At the DFT (r2SCAN) level, CuRhYLa(1 1 0) surface (F-43m) (d_slab = 9.9 Å) shows a mean nearest-neighbour distance of 2.773 angstrom, a slab thickness between the outermost nuclei of 8.086 angstrom and a minimum atomic pair distance r_min of 2.656 angstrom. At the PET-OMat-S (machine-learned potential) level, HfBaAs2 (R-3m) shows a volume of 27.0 Å³/atom. According to hybrid DFT (HSE06), the (110) surface of PdAsO4 (I41md) (4.6 Å film) (remark: doubtful: it includes the strain energy of another functional's geometry) has a surface energy γ of 0.34 J/m2. According to DFT (PBEsol), Cu2La4O (I4/mmm) has a DOS within ~0.4 eV of E_F of 0.829 states/eV per atom. At the hybrid DFT (HSE06) level, substitutional Te on the Cl site in CuAgRb2Br4Cl2 (I4/mmm) (1 of 8 replaced) (remark: doubtful) shows a calculated max. energy gap near E_F of 0.429 eV and a net magnetic moment of the simulation cell (spin only) of 0.998 μB. At the PBEsol+DMFT level, Pd4Co7Fe (P3m1) shows a highest long-lived on-site d-electron moment in the paramagnetic (PM) phase of 1.723 μB and a maximum instantaneous local moment of a d shell of 2.390 μB. At the hybrid DFT (HSE06) level, the (100) surface of SrCa2Ga2 (I4/mmm) (14.5 Å film) shows a calculated band gap of 0.00 eV. According to HISS, Ag2Au2La (I4/mmm) has a calculated band gap of 0.00 eV. According to mTASK, an atomically thin sheet of ZrHf2S3Se3 (P31m) (2 ML) has a m_e* of 0.45 m0. According to DFT (r2SCAN), a neutral B-site vacancy in AlBN2 (P3m1) (36-atom supercell) has a net magnetic moment of the simulation cell (spin only) of 3.001 μB. In experiments on ZnS (P63mc), a = 3.82, c = 18.72 Å (6H). At the hybrid DFT (HSE06) level, 6H-ZnS shows an a of 3.836 angstrom and a c-axis length of 18.81 angstrom. According to r²SCAN+D3(BJ), the (110) surface of Hf5Zn (P4/mmm) (4.4 Å film) has a calculated band gap of 0.00 eV. At the DFT (r2SCAN) level, W2B(1 0 1) surface (I4/mcm) (d_slab = 7.2 Å) shows a mean nearest-neighbour distance of 2.280 angstrom, a slab thickness between the outermost nuclei of 5.578 angstrom and a minimum atomic pair distance r_min of 2.106 angstrom. According to r²SCAN+rVV10, V2TiGe2 (P4/mbm) (remark: doubtful: it includes the strain energy of another functional's geometry) has a formation energy per atom of -0.44 eV per atom. According to DFT (r2SCAN), Li6TaNb4VCo6Al6 (P1) has a formation energy per atom of -0.15 eV per atom. At the MGGAC level, a (010) film of Ga2PSb (about 7 Å thick ({11-20} on the underlying hexagonal axes), with B for the outermost Ga) shows a workfunction of 5.47 eV.